compound  symmetry  theory  E_f [eV per atom]
CuMgVO4  Cmcm  r2SCAN+U  -2.23
titanium triselenide (TiSe3)  P2_1/m  vdW-DF-cx  -0.87
HfNbSn  I4/mmm  r2SCAN+rVV10  -0.38
Sc3SeS2  Immm  r²SCAN  -2.00
TmPd2Si  Pnma  r²SCAN  -1.03
Mn3TeO6  R-3  HSE  -1.66
Hf6N5  C2/m  r²SCAN  -1.77
LaIr2Zn4  I4/mmm  r²SCAN  -0.37
η-Ti4Zn2N  -  r²SCAN  -0.71
cubic spinel zinc gallate  -  r2SCANh  -2.04
YAuIn  P-62m  r²SCAN  -0.87
SnV2O6  C2/m  r2SCAN+U  -2.25
V5GaC2  Immm  r²SCAN  -0.48
Pd2Te  Pnma  r2SCAN+rVV10  -0.31
CaCu6Ge2  P4/mmm  r²SCAN  -0.18
In2GeS4  C2/m  r²SCAN  -0.56